[r2SCAN+rVV10] a free-standing (112) film of 8 cation layers cut from tetragonal (P42/nmc) Hf0.5Zr0.5O2, indexed on a 3.6 × 3.6 × 5.2 Å cell, Hf and Zr in alternate planes, with 4 H2O taken up on each face per 37 Å² cell (remark: not checked against measurements; it may have no barrier to the lower form; sensitive to the arrangement of H; only metastable; the k-mesh can miss a band edge): ionisation energy (mean of both faces) = 6.30 eV, electron affinity (mean of both faces) = 1.37 eV, calculated band gap (counting any surface states) = 4.93 eV
[r2SCAN+rVV10] slab model of the orthorhombic Pca21 HfO2 (111) surface (free-standing, 5 cation layers), polar axis: c, adsorbed NH3: 1 per face, cell area: 45 Å² (remark: not checked against measurements; sensitive to the arrangement of H; the k-mesh can miss a band edge): ionisation energy (polarization's positive face) = 3.86 eV, ionisation energy (polarization's negative face) = 5.84 eV, electron affinity (polarization's positive face) = 1.04 eV, electron affinity (polarization's negative face) = 3.01 eV, calculated band gap (counting any surface states) = 2.83 eV
[one-shot HSE06 on r2SCAN+rVV10 orbitals and geometries] a free-standing (111) film of 5 cation layers cut from polar orthorhombic (Pca21) ZrO2, polar axis c, at +1.5% biaxial strain, with 1 × (OH⁻ added on the positive face and H⁺ added on the negative face) per 47 Å² cell (remark: this method missed its lab check; sensitive to the arrangement of H; the k-mesh can miss a band edge): ionisation energy (from the bulk band edge, polarization's positive face) = 7.61 eV, ionisation energy (from the bulk band edge, polarization's negative face) = 7.08 eV